compound & space group & functional & remark & electron effective mass m* [m0] \\
\hline
rhombohedral CaBiSbTiO6 & R3 & r2SCAN+D3(BJ)-ATM & - & 1.86 \\
BaCdSe2O6 & R-3 & DFT-LDA & doubtful & 0.55 \\
rhombohedral HgAlAsSe & R3m & DFT (r2SCAN) & - & 0.07 \\
SrCd2PbTeSe3 & Pm & DFT (PBEsol) & - & 0.30 \\
monoclinic ScAl3GeO8 & Cm & DFT (PBEsol) & - & 0.62 \\
cubic MgSiF6 & Fm-3m & DFT-LDA & - & 0.57 \\
trigonal KNaCu2Se2 & P-3m1 & r2SCAN+D4 & - & 0.10 \\
rhombohedral MgGa4P4S & R3m & DFT (PBEsol) & - & 0.18 \\
monoclinic InAl4P5 & Cm & PBEsol+D3(BJ) & doubtful & 0.33 \\
rhombohedral Ga4AlP3As2 & R3m & DFT (PBEsol) & doubtful & 0.15 \\
rhombohedral Cd2Zn3S3Se2 & R3m & HISS+SOC & - & 0.18 \\
triclinic AuInSe2 & P1 & DFT (r2SCAN) & - & 0.47 \\